Computed values

Task: estimate the r²SCAN+U result for MoCu2O5 (space group C2/m, #12) (remark: the magnetic order is undecided).
Answer: maximum local magnetic moment 0.70 Bohr magnetons, saturation magnetisation μ_0M_s 0.11 T and energy advantage of parallel spin alignment over the best alternative arrangement -6 meV per magnetic atom